Simulation summary

According to RPBE-D3//r2SCAN+rVV10, WF6 adsorbed on OH-terminated amorphous HfO2 (6.7 OH nm⁻²) (coverage 0.84 per nm², intact) (remark: not checked against measurements; partly dissociated, with a bond stretched by over 18%; one small patch, and a learned potential made the glass; a bond of the surface opens) has an adsorption energy (negative if bound) of -1.13 eV. At the harmonic transition-state theory on r2SCAN+rVV10//rev-vdW-DF2 level, the reaction Ru(C6H6)(chd)* → Ru(cyclo[CCHCHCHCHCH])(chd)* + H* on Ru(0001) precovered with 7.5 H per nm² (1.59 nm² cell, chd: 1,3-cyclohexadiene) (remark: the same calculation in rev-vdW-DF2 missed its lab check on clean surfaces' barriers; any barrier to entering the layer is left out; may be too fast, as any rise to the separated fragments isn't counted) shows a log10 of the reaction probability per collision from the gas (300 °C, if the layer doesn't block it) of 0.0. At the HSE level, Mg_Si in the Ru(0001)/a-SiO2/Ru(0001) stack with 1.1 excess O per nm² (2.8 Å from the electrode's outer plane at interface 1, at a site bonded to 4 O, 10.5×10¹³ per cm²) (remark: one site in one model; another form of the defect shifts it differently; run without spin; only its sign was checked against measurements) shows a shift of the electron barrier (positive if the effective work function rises) of 1.35 eV. At the r2SCAN+rVV10//rev-vdW-DF2 level, SiCH3 adsorbed on Mo(110) already carrying 12.5 C adatoms per square nanometre (1.12 nm² cell) (remark: the same calculation in rev-vdW-DF2 missed its lab check on clean surfaces; the surface itself rearranges; the layer rearranges into a lower form than its reference; the layer has a lower arrangement that the search missed; may include a further rebuilding of the surface) shows a formation energy (against CH4(g), SiH4(g) and H2(g)) of -1.83 eV and a change in adsorption energy from the clean surface (positive if weaker) of -0.37 eV. At the r2SCAN-D4//PBE0-D3(BJ) level, the gas-phase reaction GeMe3(NMe2) → GeHMe3 + MeN=CH2 (remark: not checked against measurements) shows a reaction enthalpy at 298 K of 105.0 kJ/mol. At the r²SCAN level, interstitial La in a-SiN:H with 20 at.% H (charge +1, Fermi level at mid-gap, mean over cells' lowest sites) (remark: not checked against measurements; the glass is a bond-switching model; the guest binds to a flaw of the glass in some cells) shows a solution energy (against bulk La) of -3.17 eV and a solution energy (against a free La atom) of -7.10 eV. At the r2SCAN+rVV10 level, one H2 molecule in amorphous Al2SiO5 (at one cell's bottleneck, in a ring of 3 Al, 3 Si and 6 O atoms, centred 1.82 Å from the nearest atom of the undisturbed glass, closest contact H to O 2.24 Å, at the transition state) (remark: a learned potential made the glass; bonds of the glass change) shows a Bader charge of the molecule of -0.01 e, a bond length in the molecule of 0.737 Å, a largest displacement of an atom of the glass of 0.49 Å and a strain energy of the glass of 0.41 eV. At the r2SCAN on r2SCAN+rVV10 geometries level, Ta-substituted 2H-MoSe2 (P63/mmc, 2% of Mo replaced, N_Ta = 3.2×10²⁰ cm⁻³) (bulk layered crystal, periodic array of neutral dopants, at the undoped r2SCAN+rVV10 lattice, no spin-orbit coupling) (remark: the same calculation in HSE06 missed its lab check) shows an optical effective mass of the holes of 0.998 m_e and a unscreened plasma energy of 0.668 eV. According to HSE06 ΔSCF on r2SCAN geometries, a Zn atom (neighbours O at 1.94, 1.95, 1.98 and 2.17 Å; nearest metal In at 3.10 Å; 2.6 Å from the defect) at interstitial H (charge +1; as a hydroxyl; nearest metals Ga at 2.5 Å, Ga at 2.6 Å, Zn at 2.6 Å, In at 2.7 Å and Ga at 2.9 Å) in amorphous InGaZnO4 with a low mass density of 5.24 g cm⁻³ (remark: not checked against measurements; a learned potential made the glass; without the cell's charged background, about 0.2 eV higher per unit of positive charge) has a core-level Zn 2p binding-energy shift (relative to its element's mean in the defect-free film) of 0.47 eV. At the scalar-relativistic PBE0 level, a free pair of neutral scandium and gold atoms (lowest electronic state found, head-on collision, by centre-of-mass energy) (remark: not checked against measurements) shows a distance of closest approach (at 1 eV) of 1.881 Å, a distance of closest approach (at 3 eV) of 1.784 Å, a distance of closest approach (at 10 eV) of 1.594 Å, a distance of closest approach (at 30 eV) of 1.362 Å, a distance of closest approach (at 100 eV) of 1.095 Å and a distance of closest approach (at 300 eV) of 0.863 Å. At the B2GP-PLYP-D3(BJ)//ωB97X-D3(BJ) level, the dissociative (e,2e) reaction of gas-phase SrBr2 leading to neutral SrBr and the Br⁺ ion (remark: not checked against measurements) shows a thermochemical threshold energy at 0 K of 15.89 eV. According to rev-vdW-DF2//r2SCAN+rVV10, the reaction Ru(tmm)(CO)3 → Ru(tmm)(CO)2* + CO* (Ru(tmm)(CO)3 = tricarbonyl(trimethylenemethane)ruthenium) at a full inhibitor layer of benzenethiol (bound by PhSH → C6H5S* + ½ H2; 5.4 per nm²), less one molecule per cell, on bare copper(111) (1.48 nm² cell) (remark: not checked against measurements; a higher saddle may lie on the way; a lower path may exist; the inhibitors move aside, over an unknown barrier) has a transition-state energy (relative to the separated reactants) of 3.67 eV, an activation barrier (from the adsorbed state) of 4.03 eV and a shift of the transition-state energy by the inhibitor (inhibited less uninhibited surface, each at its best site) of 3.73 eV. At the HSE level, Cu on Si's site in Si2N2O (space group Cmc21) (charge -1, spin 1, about C1 symmetry, nucleus: N with 2 Si at 1.67 Å and 1 Cu at 1.87 Å, 1.87 Å from the atom with the most spin) shows an isotropic ¹⁴N hyperfine coupling a of 8.46 MHz, an axial ¹⁴N hyperfine coupling b (A∥ = a + 2b) of 4.67 MHz, a quadrupole coupling eQVzz/h of ¹⁴N of -1.74 MHz, a field-gradient asymmetry η of 0.30, a net spin on the atom (in its Voronoi cell) of 0.185 electrons and a net s spin on the atom (in its PAW sphere) of 0.008 electrons. According to ωB97M(2)//PBE0-D3(BJ), the gas-phase reaction BH2N(C(CH3)(NCH3))(CH3) → CH3NC(CH3)NCH2 + BH3 (remark: the same calculation in ωB97M-V missed its lab check on main-group barriers; the saddle lies below the separated products) has an activation enthalpy at 298 K (one step) of 142.6 kJ/mol. At the CCSD(T)//ωB97X-D3(BJ) level, the gas-phase ion-pair formation e⁻ + IrCp → Ir⁻ + Cp⁺ + e⁻ (remark: not checked against measurements) shows a thermochemical threshold energy at 0 K of 9.77 eV. According to ωB97M-V//r2SCAN+rVV10, H2 adsorbed on bare AlN(10-10) (coverage 1.08 per nm², reacted: split into H (on N) and H (on Al), 1 H-H bond opened) (remark: not checked against measurements; other products may be lower) has a reactive adsorption energy from the gas (negative if exothermic) of -1.40 eV.